First-principles data

Within rev-vdW-DF2, the band of the umbrella of CH3 bonded to N (mixed with the antisymmetric deformation of CH3 bonded to Si; 2 modes per cell) at the reacting site after the step SiMe3(NMe2) → SiMe3* + NMe2* on bare Si(100), with buckled dimers (p(2×2)) (1.2 nm² cell) (remark: the product may have lower forms) is found to have a harmonic vibrational frequency (intensity-weighted average) of 1413 cm-1.

Mg_Zn-H_i in ZnGaInO4 [P2/m, no. 10] (Ga and Zn ordered in rows, charge +1, C1 symmetry, atom: the defect's H, with 1 O as neighbours) was studied in DFT-r2SCAN, where its H···A distance (A = nearest acceptor faced by O–H, here O) equals 2.09 Å, its O···O separation in the O–H···O contact with the nearest acceptor that the bond faces equals 2.78 Å and its O–H···O bond angle for the closest acceptor that O–H points towards equals 127 deg.

Within transition-state theory on rev-vdW-DF2//r2SCAN+rVV10, the reaction RuCp2 → C10H9Ru* + H* (by C-H scission; RuCp2 = bis(cyclopentadienyl)ruthenium) at a full inhibitor layer of bis(dimethylamino)dimethylsilane (bound by SiMe2(NMe2)2 → SiC6H17N2* + ½ H2; 1.9 per nm²) on clean Ru(0001) surface (1.57 nm² periodic slab, gas held at 10 Pa) (remark: not checked against measurements; an unconfirmed saddle; assumes that the H is carried off; the inhibitors move aside, over an unknown barrier; with estimated vibrations) is found to have a log₁₀ of the net reaction rate per surface site (s⁻¹) at 150 °C, side reactions ignored of -8.4, a log₁₀ of the net reaction rate per surface site (s⁻¹) at 250 °C, side reactions ignored of -6.9 and a log₁₀ of the net reaction rate per surface site (s⁻¹) at 350 °C, side reactions ignored of -5.8.

The reaction O-H* + O-BCl2* → (O)2BCl* + HCl (later ligand exchange; following O-H* + BCl3 → O-BCl2* + HCl; the grafted B is bonded to one O of the surface) on α-cristobalite SiO2(101) with 4.9 single silanols per nm² (1.63 nm² cell) was studied in transition-state theory on HSE06-D3(BJ)//r2SCAN+rVV10 (remark: r2SCAN+rVV10 missed its lab check on barriers), where its base-10 logarithm of the barrier-crossing rate constant in s⁻¹ at 100 °C equals 0.2, its base-10 logarithm of the barrier-crossing rate constant in s⁻¹ at 200 °C equals 2.4, its base-10 logarithm of the barrier-crossing rate constant in s⁻¹ at 300 °C equals 3.8 and its base-10 logarithm of the barrier-crossing rate constant in s⁻¹ at 400 °C equals 4.8.

Within DD-r2SCAN + one-dimensional multiphonon theory with HSE06 coupling, a vacancy of Si next to interstitial F in zinc-blende SiGe [F-43m] (an ordered alloy, net spin 2 μB at charge -1 and 1 μB at charge -2) (remark: the same atoms are lower as another defect; the spin is unsure; such values missed their lab check badly, and real capture can be far faster) is found to have an electron capture cross-section σn at room temperature via direct multiphonon emission, defect charge q = -1 before capture of 1.5e-16 cm².

Within ωB97M-V//r2SCAN+rVV10, the reaction HfCl2* + F* + HCl(g) → HfCl3* + HF(g) at a top Hf atom (originally bonded to 5 F and 1 O) on amorphous HfO2 with 6.7 F per nm² (1.19 nm² cell) (remark: not checked against measurements; a state may be metastable; one patch of a glass that a learned potential made; the surface is metastable, as it has a lower form) is found to have a reaction energy of the ligand's uptake of 0.26 eV.

The reaction O-H* + MoCl5 → O-MoCl4* + HCl at a full inhibitor layer of acetylacetone (enol) (bound by Hacac + OH* → C5H7O2* + H2O; 3.6 per nm²), less one molecule per cell, on amorphous Al2O3 with 7.2 OH per nm² (1.11 nm² cell, gas at 10 Pa) was studied in transition-state theory on rev-vdW-DF2//r2SCAN+rVV10 (remark: not checked against measurements; from a constrained structure, not a true saddle; one patch of a glass that a learned potential made; the slab has a lower form; the top may be a constrained point on the way into the layer; with estimated vibrations), where its Ea(from adsorbed state, 400 °C) in the Arrhenius rate law equals 0.48 eV, its log10 of the first-order rate constant for reaction of the adsorbed species, in s⁻¹, at 400 °C equals 6.7 and its log10 of the reactive sticking probability at 400 °C equals -6.3.